DFT results

Task: estimate the r2SCAN with HSE06's shift result for glassy Hf0.68Zr0.23Al0.09O1.96 (remark: a learned potential made the glass).
Answer: computed optical band gap Eg from the Tauc plot 5.36 eV and index of refraction (n) for 633 nm light 2.087

Task: estimate the a learned potential result for glassy Te0.59S0.23Sb0.12Si0.06.
Answer: dens. 4.966 g cm⁻³, total atomic number density 30.21 atoms/nm³ and mean coordination number ⟨r⟩ 2.573

Q: What does r2SCAN+rVV10 give for glassy SiNH (atomic ratio Si:N:H = 60:18:22, ρ = 2.321 g/cm³) (remark: a learned potential made the glass)?
A: The Young modulus is 111 GPa, the mean coordination is 3.78, the average bond length d_avg is 2.108 angstrom, the energy of formation ΔEf is -0.170 eV per atom and the hydrostatic pressure P is 2.2 GPa.

Task: estimate the r2SCAN+rVV10 result for a-Al$_{0.3}$Hf$_{0.26}$Y$_{0.25}$Sr$_{0.19}$O$_{1.535}$ (remark: a learned potential made the glass).
Answer: dens. 5.576 g cm⁻³, Young modulus 102 GPa, mean cation coordination number 5.72, average bond length d_avg 2.189 angstrom and energy of formation ΔEf -3.55 eV per atom

Q: What does r2SCAN with HSE06's shift give for glassy Se0.83Ge0.17 (remark: a learned potential made the glass)?
A: The index of refraction (n) for 1550 nm light is 2.470.

Q: What does r²SCAN give for melt-quenched amorphous Ti0.68Ni0.32 (remark: a learned potential made the glass)?
A: The dens. is 5.732 g cm⁻³, the mean coordination is 12.4, the average bond length d_avg is 2.770 angstrom and the energy of formation ΔEf is -0.168 eV per atom.

Task: estimate the r2SCAN+rVV10 result for glassy La0.66Al0.29Si0.05O1.52 (remark: a learned potential made the glass).
Answer: dens. 5.426 g cm⁻³, Young modulus 86.5 GPa, mean cation coordination number 5.89, average bond length d_avg 2.317 angstrom and energy of formation ΔEf -3.56 eV per atom

Task: estimate the r2SCAN+rVV10 result for amorphous Zr70Sr30 oxide (remark: a learned potential made the glass).
Answer: dens. 5.056 g cm⁻³, Young modulus 101 GPa, mean cation coordination number 6.37, average bond length d_avg 2.268 angstrom and energy of formation ΔEf -3.58 eV per atom

Task: estimate the r²SCAN result for glassy Ta0.5Al0.36Ti0.14O2.07 (remark: a learned potential made the glass).
Answer: ε(0) 14.8

Q: What does r²SCAN give for glassy Zr0.4Si0.3Y0.3O1.85 (remark: a learned potential made the glass)?
A: The ε(0) is 14.8.

Task: estimate the r²SCAN result for amorphous La67Si22Mg11 oxynitride with 22% N (remark: a learned potential made the glass).
Answer: ε(0) 20.8

Q: What does r2SCAN with HSE06's shift give for glassy Te0.65Si0.35 (remark: a learned potential made the glass; this method failed a lab check: Tauc gap, between like materials)?
A: The computed optical band gap Eg from the Tauc plot is 1.12 eV.

Task: estimate the r2SCAN with HSE06's shift result for glassy Al0.65Zr0.24Si0.11O1.68 (remark: a learned potential made the glass).
Answer: computed optical band gap Eg from the Tauc plot 5.51 eV and index of refraction (n) for 633 nm light 1.795

Q: What does r2SCAN with HSE06's shift give for glassy La0.32Nb0.28Zr0.28Bi0.12O1.92 (remark: a learned potential made the glass)?
A: The computed optical band gap Eg from the Tauc plot is 4.17 eV and the index of refraction (n) for 633 nm light is 2.175.

Task: estimate the r²SCAN result for glassy S0.77Ge0.23 (remark: a learned potential made the glass).
Answer: ε(0) 5.57

Task: estimate the r2SCAN+rVV10 result for glassy Si0.76Ba0.17B0.07Ox (remark: a learned potential made the glass).
Answer: dens. 2.866 g cm⁻³, Young modulus 53.8 GPa, mean cation coordination number 4.42, average bond length d_avg 1.920 angstrom and energy of formation ΔEf -3.02 eV per atom